Simulation summary

r2SCAN predicts that ZnPd8La3 [R3m] has a mean Bader charge (La) of 1.50 e, a mean Bader charge (Pd) of -0.57 e and a mean Bader charge (Zn) of 0.08 e.
r2SCAN predicts that A15 Nb3Pb [Pm-3n] has a mean Bader charge (Nb) of 0.34 e and a mean Bader charge (Pb) of -1.01 e.
r2SCAN predicts that Ba(AsF3)(AsF6)2 [P212121] has a mean Bader charge (Ba) of 1.82 e, a mean Bader charge (As) of 2.88 e and a mean Bader charge (F) of -0.70 e.
r2SCAN gives Al9Sr3Ba2 [R-3m] a mean Bader charge (Ba) of 0.99 e, a mean Bader charge (Sr) of 1.25 e and a mean Bader charge (Al) of -0.64 e.
r2SCAN gives AuIrRh2 [P4/mmm] a mean Bader charge (Rh) of 0.10 e, a mean Bader charge (Ir) of -0.03 e and a mean Bader charge (Au) of -0.18 e.
r2SCAN gives BaSrMnCu2As2O2 [I4mm] a mean Bader charge (Ba) of 1.41 e, a mean Bader charge (Sr) of 1.49 e, a mean Bader charge (Mn) of 1.42 e, a mean Bader charge (Cu) of 0.18 e, a mean Bader charge (As) of -0.96 e and a mean Bader charge (O) of -1.37 e.
r2SCAN gives Ba2Pd2Ag15 [R-3m] a mean Bader charge (Ba) of 1.30 e, a mean Bader charge (Pd) of -0.29 e and a mean Bader charge (Ag) of -0.13 e.
r2SCAN gives Ti2V2Mo3 [R-3m] a mean Bader charge (Ti) of 1.07 e, a mean Bader charge (V) of 0.32 e and a mean Bader charge (Mo) of -0.93 e.
r²SCAN+rVV10 predicts that C20H28N8Na2NiO6 [P-1] has a mean Bader charge (Na) of 0.90 e, a mean Bader charge (Ni) of 1.38 e, a mean Bader charge (C) of 0.72 e, a mean Bader charge (O) of -1.26 e, a mean Bader charge (N) of -1.41 e and a mean Bader charge (H) of 0.05 e.
r2SCAN gives SnAg3F8 [C222] a mean Bader charge (Ag) of 0.98 e, a mean Bader charge (Sn) of 2.81 e and a mean Bader charge (F) of -0.72 e.
r²SCAN+U predicts that CoRbAsF6 [P1] has a mean Bader charge (Rb) of 0.93 e, a mean Bader charge (Co) of 1.51 e, a mean Bader charge (As) of 2.06 e and a mean Bader charge (F) of -0.75 e.
r2SCAN gives Ni12Al3Sn [P4/mmm] a mean Bader charge (Ni) of -0.56 e, a mean Bader charge (Al) of 2.03 e and a mean Bader charge (Sn) of 0.60 e.